Calculated properties

At the RPBE level, a Ti adatom on Rh(111) (remark: the same calculation in r2SCAN+rVV10 missed its lab check on metal adatoms) shows an adsorption energy from the free atom (negative if bound) of -5.911 eV.
According to DFT-PBEsol, a single Ni adatom on W(110) with both in-plane lattice constants reduced by 3% (remark: the same calculation in r2SCAN+rVV10 missed its lab check on metal adatoms) has an adsorption energy from the free atom (negative if bound) of -5.403 eV.
At the HSE06+D3(BJ)//r2SCAN+rVV10 level, an individual Re atom on an uncovered GaN(10-10) substrate (remark: the same calculation in r2SCAN+rVV10 missed its lab check on metal adatoms; the adatom is metastable, as it's lower once it enters or rearranges the surface) shows an adsorption energy from the free atom (negative if bound) of -2.859 eV.
According to DFT-PBEsol, an adsorbed Y monomer on the clean (0001) surface of beta-Si<sub>3</sub>N<sub>4</sub> (remark: the same calculation in r2SCAN+rVV10 missed its lab check on metal adatoms; the adatom is metastable, as it's lower once it enters or rearranges the surface; the surface is metastable, as it has a lower form) has an adsorption energy from the free atom (negative if bound) of -7.523 eV.